Task: estimate the HSE06 hybrid DFT result for a nickel dopant on a zirconium site in monoclinic zirconium oxide (space group P2$_{1}$/c) (charge +1, spin 1/2, about C1 symmetry, nucleus: Zr with 7 O at 2.03 to 2.47 Å, 2.47 Å from the atom with the most spin) (remark: not checked against measurements; a lower, rearranged state exists).
Answer: C$_{Q}$(⁹¹Zr) -53.0 MHz and asymmetry parameter of the electric-field-gradient (EFG) tensor 0.60